First-principles data

Task: estimate the HSE06 ΔSCF on r2SCAN+rVV10 geometries result for a surface Hf atom (bonded to 5 F and 2 O, and to N of the adsorbate; 1.1 Å below the adsorbate-free surface's top heavy atom) beside intact adsorbed Zr(NMe2)4 on fluorinated monoclinic HfO2(-111), with 18.3 F per nm² (coverage 0.76 per nm²) (remark: its lab check passed, but had no case like this; the surface is metastable, as it has a lower form; its calibration, in a metal, may not carry over; a bond of the surface opens; less sure for a transition metal in a compound).
Answer: Hf 4f7/2 core ionization energy (relative to the vacuum level of the surface with no adsorbate, calibrated using one experimental peak) 25.26 eV